Simulation summary

| Compound | Case | Functional | Remark | E_seg(In) vs. slab center, negative means segregation is favored [eV per In] |
|---|---|---|---|---|
| isolated slab of 7 cation layers cleaved from bulk α-Al₂O₃ (corundum, R3̄c) along the (0001) plane | indexed on a 4.8 × 4.8 × 13.0 Å cell, 2×2 cell, bare, doped with 1 In for Al per 78 Å² cell, dopants in the second cation layer | LDA on r2SCAN+rVV10 geometries | the same calculation in r2SCAN+rVV10 missed its lab check | -0.112 |